[r²SCAN+rVV10] orthorhombic TcCl4 (space group Pbca): density = 3.28 g cm⁻³, energy relative to competing phases = -167 meV/atom, E_coh per atom = 3.42 eV atom⁻¹ [experiment: density 3.3 g/cm³]
[r2SCAN meta-GGA] monoclinic Li6Zr2O7 (space group C2/c): density = 3.57 g cm⁻³, energy relative to competing phases = -14 meV/atom, E_coh per atom = 5.49 eV atom⁻¹
[r2SCAN meta-GGA] orthorhombic KCd4Pb (space group Cmcm): density = 6.61 g cm⁻³, energy relative to competing phases = 41 meV/atom, E_coh per atom = 1.44 eV atom⁻¹, Fermi-level density of states = 0.30 per eV per atom
[r2SCAN meta-GGA] BaSrTi2O6 (space group Fm-3m): density = 5.60 g cm⁻³, E_coh per atom = 6.44 eV atom⁻¹
[r2SCAN meta-GGA] trigonal Li6LuP3 (space group P-3m1): density = 3.30 g cm⁻³, energy relative to competing phases = 96 meV/atom, E_coh per atom = 3.30 eV atom⁻¹
[r²SCAN+rVV10] triclinic Sr4OsO6Cl (space group P-1): density = 5.21 g cm⁻³, energy relative to competing phases = 176 meV/atom, E_coh per atom = 5.34 eV atom⁻¹
[r²SCAN+U] orthorhombic BaY2NiO5 (space group Immm): density = 6.11 g cm⁻³, energy relative to competing phases = 9 meV/atom
[r2SCAN meta-GGA] hexagonal Mg5N3Br (space group P-6m2): density = 3.06 g cm⁻³, E_coh per atom = 3.63 eV atom⁻¹
[r²SCAN+rVV10] triclinic NaMoO2 (space group P-1): density = 5.99 g cm⁻³, energy relative to competing phases = -11 meV/atom, E_coh per atom = 5.20 eV atom⁻¹
[r2SCAN meta-GGA] NpCu2Si2 (space group I4/mmm): density = 8.78 g cm⁻³, energy relative to competing phases = -142 meV/atom, E_coh per atom = 4.81 eV atom⁻¹, Fermi-level density of states = 0.35 per eV per atom
[r²SCAN+rVV10] tetragonal AgI (space group I4/mmm): density = 6.36 g cm⁻³, energy relative to competing phases = 49 meV/atom, E_coh per atom = 2.53 eV atom⁻¹ [experiment: AgI (iodargyrite, P63mc): density 5.69 g/cm³; AgI (phase not stated): cohesive energy 109 kcal/mol (four-coordinate structure)]
[r2SCAN meta-GGA] cubic Th3InN (space group Pm-3m): density = 10.88 g cm⁻³, energy relative to competing phases = 26 meV/atom, E_coh per atom = 5.83 eV atom⁻¹, Fermi-level density of states = 0.87 per eV per atom
[r²SCAN+U] V3O7 (space group P63/m): density = 2.84 g cm⁻³, energy relative to competing phases = 46 meV/atom, Fermi-level density of states = 0.15 per eV per atom [experiment: V3O7 (C2/c): density 3.46 g/cm³ (single crystal, macroscopic density)]
[r2SCAN meta-GGA] monoclinic LiAgRuF6 (space group C2/c): density = 4.53 g cm⁻³, energy relative to competing phases = 13 meV/atom, E_coh per atom = 3.89 eV atom⁻¹
[r2SCAN meta-GGA] L12 YPd3: density = 9.87 g cm⁻³, E_coh per atom = 4.99 eV atom⁻¹, Fermi-level density of states = 0.31 per eV per atom
[DFT (PBE)] monoclinic LiGaGe2Se6 (space group Cc): density = 3.91 g cm⁻³, energy relative to competing phases = 21 meV/atom, E_coh per atom = 3.25 eV atom⁻¹ [experiment: LiGaGe2Se6 (orthorhombic, Fdd2): density 4.384 g/cm³ (93 K, X-ray density)]
[r2SCAN meta-GGA] cubic BaTe (space group F-43m): density = 3.67 g cm⁻³, energy relative to competing phases = 329 meV/atom, E_coh per atom = 3.94 eV atom⁻¹ [experiment: BaTe (Fm-3m): cohesive energy 707 kJ/mol, or 3.66 eV per atom (heats of formation); BaTe (phase not stated): density 5.13 g/cm³ (cubic)]
[DFT (PBE)] hexagonal Ti3B2S2 (space group P-6m2): density = 4.54 g cm⁻³, energy relative to competing phases = 26 meV/atom, E_coh per atom = 6.21 eV atom⁻¹, Fermi-level density of states = 0.17 per eV per atom
[r2SCAN meta-GGA] orthorhombic Fe3GeN4 (space group Pmn21): density = 5.46 g cm⁻³, E_coh per atom = 4.74 eV atom⁻¹
[r2SCAN meta-GGA] TaRe2Al (space group Fm-3m): density = 15.80 g cm⁻³, energy relative to competing phases = 146 meV/atom, E_coh per atom = 6.95 eV atom⁻¹, Fermi-level density of states = 0.76 per eV per atom
[r²SCAN+rVV10] tetragonal CsN3 (space group I4/mcm): density = 3.46 g cm⁻³, energy relative to competing phases = -21 meV/atom, E_coh per atom = 4.04 eV atom⁻¹ [experiment: density 3.5 g/cm³ (approximate)]
[r2SCAN meta-GGA] hexagonal Na2MgSi (space group P63/mmc): density = 1.75 g cm⁻³, energy relative to competing phases = 1 meV/atom, E_coh per atom = 2.23 eV atom⁻¹
[DFT (PBE)] NaGdPb (space group P63/mmc): density = 7.51 g cm⁻³, energy relative to competing phases = 110 meV/atom, E_coh per atom = 2.85 eV atom⁻¹, Fermi-level density of states = 0.32 per eV per atom
[r2SCAN meta-GGA] ZnFe2Se4 (space group I-42m): density = 4.97 g cm⁻³, E_coh per atom = 3.46 eV atom⁻¹
[r2SCAN meta-GGA] VMnOsGe (space group F-43m): density = 12.04 g cm⁻³, energy relative to competing phases = 95 meV/atom, E_coh per atom = 5.13 eV atom⁻¹, Fermi-level density of states = 0.18 per eV per atom
[DFT (PBE)] Li5AlGe2 (space group P-6m2): density = 2.50 g cm⁻³, energy relative to competing phases = 73 meV/atom, E_coh per atom = 2.62 eV atom⁻¹, Fermi-level density of states = 0.31 per eV per atom
[r2SCAN meta-GGA] SrCd2 (space group P6/mmm): density = 5.84 g cm⁻³, energy relative to competing phases = 19 meV/atom, E_coh per atom = 1.67 eV atom⁻¹, Fermi-level density of states = 0.70 per eV per atom
[r²SCAN+rVV10] Cs2CuCo(CN)6 (space group Fm-3m): density = 3.23 g cm⁻³, energy relative to competing phases = 146 meV/atom, E_coh per atom = 5.42 eV atom⁻¹
[r²SCAN+U] rhombohedral NiRhF6 (space group R-3): density = 4.81 g cm⁻³, energy relative to competing phases = -42 meV/atom
[r2SCAN meta-GGA] tetragonal Fe5Rh7 (space group P4/mmm): density = 10.17 g cm⁻³, energy relative to competing phases = 37 meV/atom, E_coh per atom = 5.28 eV atom⁻¹, Fermi-level density of states = 0.65 per eV per atom
[r²SCAN+U] monoclinic MnCrO5 (space group C2/c): density = 3.54 g cm⁻³, Fermi-level density of states = 0.174 per eV per atom
[r2SCAN meta-GGA] AgMnF5 (space group C2/c): density = 4.41 g cm⁻³, energy relative to competing phases = -6 meV/atom, E_coh per atom = 3.76 eV atom⁻¹, Fermi-level density of states = 0.22 per eV per atom